Simulation summary

## gaseous InMeCl2, name: dichloro(methyl)indium
B2GP-PLYP-D3(BJ)//ωB97X-D3(BJ) results
remark: not checked against measurements
vertical IE: 10.70 eV
adiabatic IP: 9.86 eV
vertical electron affinity (VEA): 0.27 eV
AEA: 1.59 eV
VDE (anion): 2.60 eV

## gaseous Hacnac, name: 4-methylamino-3-penten-2-one
ωB97M-V//ωB97X-D3(BJ) results
vertical IE: 7.81 eV
adiabatic IP: 7.59 eV

## gaseous Pt(CO)2(CNMe), name: dicarbonyl(methyl isocyanide)platinum
r2SCAN-D4//ωB97X-D3(BJ) results
remark: not checked against measurements
vertical IE: 8.29 eV
adiabatic IP: 7.59 eV
vertical electron affinity (VEA): 0.62 eV
AEA: 1.13 eV
VDE (anion): 1.54 eV

## gaseous SbCl2I, name: dichloroiodoantimony
r2SCAN-D4//ωB97X-D3(BJ) results
remark: not checked against measurements
vertical IE: 9.55 eV
adiabatic IP: 9.47 eV
AEA: 2.11 eV

## gaseous SiS2, name: silicon disulfide
ωB97M-V//ωB97X-D3(BJ) results
vertical IE: 10.33 eV
adiabatic IP: 10.26 eV

## gaseous BiBr2, name: bismuth dibromide
r2SCAN-D4//ωB97X-D3(BJ) results
remark: not checked against measurements
vertical IE: 8.07 eV
adiabatic IP: 8.08 eV
vertical electron affinity (VEA): 1.91 eV
AEA: 2.50 eV
VDE (anion): 3.36 eV

## gaseous HNCO, name: isocyanic acid
r2SCAN-D4//ωB97X-D3(BJ) results
remark: this method's mean absolute error is over its lab check's limit
vertical IE: 11.56 eV

## gaseous Nb(OMe)2, name: dimethoxoniobium
ωB97M-V//ωB97X-D3(BJ) results
remark: not checked against measurements
vertical IE: 6.65 eV
adiabatic IP: 6.58 eV
vertical electron affinity (VEA): 0.51 eV
AEA: 0.57 eV
VDE (anion): 0.56 eV